Within DFT-r2SCAN, Si (Fd-3m) with Se on 1.56% of the Si sites (7.7×10²⁰ cm⁻³) (periodic array of neutral dopants, at the undoped r2SCAN lattice, site symmetry -43m) (remark: not checked against measurements) is found to have a mean Se nearest-neighbour bond length of 2.538 Å, an off-centre displacement of selenium of 0.00 Å and a mean NN distance dNN of the replaced atom (undoped host) of 2.357 Å.